First-principles data

When Ag(111)/α-cristobalite-type SiO₂(111) is calculated with r²SCAN+rVV10, the interface spacing is 2.75 Å.

We ran r²SCAN+rVV10 on NiAl(110)/LiAlO₂(100) and found that its interface spacing is 2.00 Å.

We ran r²SCAN+rVV10 on Tl(0001) on SrO-ended SrTiO3(001) (cubic perovskite structure) and found that its interface spacing is 2.96 Å.

We ran r²SCAN+rVV10 on Sn(100)/zinc blende-type BN(110) and found that its interface spacing is 3.02 Å.